Calculations on H2O* → OH* + H* on Ir(111) precovered with 7.8 Cl/nm² (cell cross-section 1.03 nm^2) with harmonic transition-state theory on optB88-vdW//rev-vdW-DF2 (remark: the same calculation in rev-vdW-DF2 missed its lab check on clean surfaces' barriers; the layer rearranges into a higher form than its reference, and a lower one may exist; the search may have missed a lower arrangement of the layer) yield a log10 k_fwd (s⁻¹) at 200 °C of -1.7, a log10 k_fwd (s⁻¹) at 300 °C of 0.9, a log10 k_fwd (s⁻¹) at 400 °C of 2.7, a log10 of the reverse rate coefficient in s⁻¹ per surface site at 300 °C, for unit coverages of the reacting species of 9.5 and a log10 of the reactive sticking probability at 300 °C, assuming no blocking by the layer of -8.8.

Calculations on the reaction Rh(MeCp)(chd)* → Rh(cyclo[CH2CHCHCHCHCH])(MeCp)* + H* on Rh(111) precovered with 7.6 O per nm² (1.57 nm² cell, chd: 1,3-cyclohexadiene) with harmonic transition-state theory on r2SCAN+rVV10//rev-vdW-DF2 (remark: the same calculation in rev-vdW-DF2 missed its lab check on clean surfaces' barriers; includes a transfer of charge that depends on the cell, and is probably overstated; the layer has a lower arrangement that the search missed; the layer rearranges into a higher form than its reference, and a lower one may exist; the search may have missed a lower arrangement of the layer; the slab's lower magnetic state isn't used; may be too fast, as any rise to the separated fragments isn't counted) yield a log10 k_fwd (s⁻¹) at 200 °C of 7.7, a log10 k_fwd (s⁻¹) at 300 °C of 8.5 and a log10 k_fwd (s⁻¹) at 400 °C of 9.1.

Calculations on the reaction Ru(hfac)2(CO)2* → Ru(CF3C(O)CC(CF3)O)(hfac)(CO)2* + H* on Ru(0001) precovered with 5.0 H per nm² (1.59 nm² cell, hfac: hexafluoroacetylacetonate) with harmonic transition-state theory on optB88-vdW//rev-vdW-DF2 (remark: the same calculation in rev-vdW-DF2 missed its lab check on clean surfaces' barriers; the search may have missed a lower arrangement of the layer; may be too fast, as any rise to the separated fragments isn't counted) yield a log10 k_fwd (s⁻¹) at 200 °C of 4.9, a log10 k_fwd (s⁻¹) at 300 °C of 6.4 and a log10 k_fwd (s⁻¹) at 400 °C of 7.4.

With harmonic transition-state theory on rev-vdW-DF2, we obtain for the surface reaction N2H4(ads) → 2 NH2(ads) on Mo(110) with CH2CHCHCH2 preadsorbed at a coverage of 1.8 nm⁻² (cell cross-section 1.12 nm^2) (remark: this method missed its lab check on clean surfaces' barriers; the layer has a lower arrangement that the search missed) a log10 k_fwd (s⁻¹) at 200 °C of 10.8, a log10 k_fwd (s⁻¹) at 300 °C of 11.2, a log10 k_fwd (s⁻¹) at 400 °C of 11.5 and a log10 of the reverse rate coefficient in s⁻¹ per surface site at 300 °C, for unit coverages of the reacting species of -16.4.